First-principles data

Compound & Space group & Case & Method & Formation energy [eV atom⁻¹] & expt. \\
\hline
IrRhFe & Cmmm, orthorhombic & - & r²SCAN & -0.11 & - \\
PaThSb & P4/nmm, tetragonal & - & PBE & -0.49 & - \\
RhKTe$_2$ & P$\bar{3}$m1, trigonal & - & r²SCAN & -0.76 & - \\
VZrKF$_6$ & F$\bar{4}$3m, cubic & - & r²SCAN+U & -3.28 & - \\
SbI (antimony monoiodide) & C2/m, monoclinic & - & optB86b-vdW & -0.19 & - \\
AlReSi & Fdd2, orthorhombic & - & PBE & -0.39 & - \\
TaRh2B2 & P31 & - & PBE & -0.34 & - \\
KB$_2$F$_7$ & P2$_1$2$_1$2, orthorhombic & - & PBE & -2.94 & - \\
Na2CrS2 & Ibam & - & r²SCAN & -1.08 & - \\
Bi$_2$KO$_3$I & P6mm, hexagonal & - & r²SCAN+rVV10 & -1.31 & - \\
CrLi$_2$N$_2$ & Ibam, orthorhombic & - & r²SCAN & -0.72 & - \\
Ba4FeO5 & Cmcm & - & r²SCAN+U & -2.58 & - \\
YCo9Si4 & I4/mcm & - & r²SCAN & -0.40 & - \\
ZnTi$_3$Sb$_2$ & P$\bar{4}$m2, tetragonal & - & r²SCAN & -0.38 & - \\
PdLi$_2$O$_2$ & P$\bar{4}$m2, tetragonal & - & r²SCAN & -1.39 & - \\
VMn$_2$F$_6$ & C2/m, monoclinic & - & r²SCAN & -2.94 & - \\
PdIrCoTi & Pmmm, orthorhombic & - & r²SCAN & -0.53 & - \\
CdRhSm$_2$ & Fm$\bar{3}$m, cubic & - & PBE & -0.45 & - \\
YbLaAs & I4/mmm, tetragonal & - & r²SCAN+rVV10 & -1.21 & - \\
CrK$_4$Se$_2$Cl$_3$ & P6$_3$/mmc, hexagonal & - & r²SCAN+rVV10 & -1.77 & - \\
RhFe$_2$Si & R$\bar{3}$m, rhombohedral & - & r²SCAN & -0.44 & - \\
CrAsO$_4$ (chromium(III) arsenate) & Cmmm, orthorhombic & - & r²SCAN+U & -1.81 & CrAsO4 (phase not stated): formation enthalpy -1062.1 kJ/mol (298.15 K) \\
PbPt$_2$Zr$_2$ & P4$_2$/mnm, tetragonal & ISPIN = 1 & r²SCAN & -0.94 & - \\
TiPaBa$_2$O$_6$ & Fm$\bar{3}$m, cubic & - & r²SCAN & -3.47 & - \\